Compound, Symmetry, Case, Functional, Remark, Result
TiO2 (structure type: anatase), -, "C2/m film in (101) orientation, strained +1% along both in-plane directions", DD-PBE0 on r2SCAN+rVV10 geometries, not checked against measurements, calculated band-gap energy 3.5 eV
"hydrogenated amorphous silicon carbonitride (a-SiCN:H, 21 at.% H, Si46N32C26H28 cell)", -, "reaction Si-C + HF → Si-F + H-C of one molecule with one Si-C bond, at a 1.91 Å scissile bond chosen as representative, where the attacked silicon has 2 N and 2 C ligands and the leaving carbon binds 4 Si, its other bonds at 98°, 118° and 137° to this one", r2SCAN+rVV10, this method missed its lab check on reaction energies; the glass is a bond-switching model; other bonds change too; this glass's gap and easiest reactions may be those of defects, "ΔrE relative to the infinitely separated molecule and glass, negative if exoergic -0.46 eV"
atomic O on clean non-crystalline InGaZnO4, -, 0.86/nm² coverage, r2SCAN+rVV10, "not checked against measurements; one small patch, and a learned potential made the glass; a bond of the surface opens", "adsorption energy, defined as E(adsorbate/surface) − E(surface) − E(free adsorbate) -2.41 eV; adsorption energy E_ads, with ½ E(O2) as the adsorbate reference 0.42 eV"
bare TiN(100) surface, -, "WF6 adsorbed on a full inhibitor layer of acetic acid (bound by AcOH → C2H3O2* + ½ H2; 5.6 per nm²), less one molecule per cell,, A = 1.78 nm², P = 10 Pa", transition-state theory on r2SCAN+rVV10, not checked against measurements; with estimated vibrations, "common logarithm of the fraction of sites occupied by the intact molecule at equilibrium at 400 °C, disregarding reactions 0.0"
aqueous Mo–O cleavage reaction between NH2OH (reacting at its O site) and MoO2(OH)-OMoO2OH (a molecular model of MoO3), -, "3 additional explicit waters, etchant concentration 1 mol/L, via initial coordination of the entering group to the metal", PBE0-D3(BJ)/SMD//B3LYP-D4, "this method missed its lab check; rough, as its top isn't a saddle; the metal has fewer neighbors than in many solids, so may react far more easily than its film; the metal may hold too few waters; ωB97M-V's barriers on metals are below measured ones; forms with a further bridge, which can be much lower, were left out", "ΔG‡(25 °C, largest rise from reactants or any earlier minimum) 55.4 kJ/mol; log10 of the reaction rate per bond in 1/s from the Eyring equation at 25 °C with 1 M etchant 3.1"
As2Se3, C2/m, "Cr on As's site, on the 4i site with 6 Se neighbours at a mean 2.68 Å", r2SCAN+rVV10 with HSE06 band edges, a further charge may be stable; this method missed its lab check, only stable charge state q 0.00 e
surface reaction CHCHC(O)CHC(ads) + O(ads) → CCHC(O)CHC(ads) + OH(ads) on Ru(0001), -, -, r2SCAN+rVV10//rev-vdW-DF2, the same calculation in rev-vdW-DF2 missed its lab check, activation barrier with respect to the separately adsorbed reactants 1.62 eV
amorphous indium zinc oxide with an atomic In:Zn ratio of 5:1, -, "O atom (neighbours Zn at 1.88 Å (which has 4 O), Zn at 1.97 Å (4 O), In at 2.06 Å (4 O); H at 2.29 Å; 2.29 Å from the defect) with the most spin in its sphere at interstitial H (charge 0; as H on metal; nearest metals Zn at 1.7 Å, In at 2.1 Å, In at 3.0 Å, In at 3.1 Å and In at 3.2 Å)", LAK on r2SCAN geometries, a learned potential made the glass; the structure isn't a minimum in HSE06; this form is never the stable one in HSE06, A_iso(¹⁷O) -56.0 MHz; smallest-magnitude principal component of the oxygen-17 hyperfine interaction -5.0 MHz; intermediate-magnitude ¹⁷O A-tensor principal component -6.0 MHz; ¹⁷O hyperfine tensor eigenvalue of greatest magnitude -157 MHz
one Rh atom on free-standing monolayer 1H-MoS2 with a vacancy of one Mo and three of its S neighbours (cut from the upper face), -, "where it lands from above, in a periodic sheet of 77 atoms", HSE06+rVV10 on r2SCAN+rVV10 geometries, -, "HOMO level, with the atom-side vacuum level as zero -6.05 eV; lowest unoccupied molecular orbital (LUMO) energy with respect to the vacuum on the atom's side of the sheet -5.12 eV"
"gaseous GaC7ClH17N, the monomer of Ga2(tBu)2(NEtMe)2Cl2", -, "from the crystal with space group P-421c, 4 formula units per primitive cell, hypothetical packing copied from the Al analogue", rev-vdW-DF2, -, net dipole moment 3.11 D
β-Si3N4, P63/m, "interstitial Pt, in the lowest form on its migration path", hybrid DFT (HSE06), not checked against measurements, V_rel (q = 0) 3.4 Å3
the gas-phase dissociation PH2Br → PH2 + Br, -, -, B2GP-PLYP-D3(BJ)//ωB97X-D3(BJ), not checked against measurements, energy required to break the bond at T = 0 K 2.64 eV
gas-phase dissociative electron attachment e⁻ + GeMe3(acac) → GeMe2(acac)⁻ (rearranged) + CH3, -, acac: acetylacetonato, PBE0-D3(BJ)//ωB97X-D3(BJ), not checked against measurements, thermodynamic energy threshold E_thr at 0 K 1.13 eV
monoclinic HfO2, P21/c, "Mg on Hf's site next to N on O's site, charge +2, at a 3-fold site of O, C1 symmetry", DFT (r2SCAN), -, smallest bond length r(N–O) at the defect centre 1.317 angstrom; total spin magnetic moment 1 μB
single N-for-O substitution in an amorphous oxide with cation composition In:Ga:Zn = 3:2:1, -, "O position with first-shell In at 2.08, 2.13, 2.27 Å in the undefected host, EF at the CB minimum, (1/2)N2 and (1/2)O2 as energy references", HISS, "a learned potential made the glass; not checked against measurements, and a related check on crystals missed; one site in one model", E^f (q = +1) 5.56 eV; E^f (q = -1) 3.43 eV
O vacancy with added Cl near the interface of orthorhombic Hf0.5Zr0.5O2(100) on amorphous SiO2, -, "0.3 Å beyond interface 1, inside orthorhombic Hf0.5Zr0.5O2", DFT (r2SCAN), one site in one model; includes a wider rearrangement of the stack; not checked against measurements, "detachment energy of chlorine as a free atom, with the charge state staying at +2 0.37 eV; detachment energy of chlorine as a free atom, with the charge state staying at +1 3.99 eV; detachment energy of chlorine as a free atom, with the charge state staying at 0 1.97 eV; detachment energy of chlorine as a free atom, with the charge state staying at -1 3.06 eV; binding energy (positive if bound) relative to a free Cl atom (Fermi level at the VBM of orthorhombic Hf0.5Zr0.5O2) 0.37 eV; binding energy (positive if bound) relative to a free Cl atom (Fermi level at mid-gap of orthorhombic Hf0.5Zr0.5O2) 2.45 eV"